surface reaction between Al(CH3)3Br* and MoO2Br* giving Al(CH3)2Br* and MoO2(CH3)Br* on molybdenum (110) | RPBE//rev-vdW-DF2 (remark: an adsorbate has partly split; a pose with a barely broken bond is lower; the path may rise further; only an estimate, as no saddle converged; a reactant or product has no intact minimum; further bonds break past the saddle) | E_act vs. separately adsorbed reactants 0.92 eV
reaction Ni(dmap)2* + H* → Ni(dmap)* + Hdmap* on Al/Ni-terminated NiAl(110), Hdmap: 1-dimethylamino-2-propanol, dmap: 1-dimethylamino-2-propoxide | RPBE//rev-vdW-DF2 (remark: a lower path, on which other bonds change too, may exist; only an estimate, as no saddle converged) | E_act vs. separately adsorbed reactants 0.54 eV